We ran SevenNet-0 (machine-learned potential) on Mg₃ZnCd₂S₃Se₃ in P31m and found that its K0 is 49 GPa.